We ran revPBE on InBP₂ (space group P3m1) (uniaxial strain ε = +3% along [0001]) and found that its volume is 19.1 Å³/atom.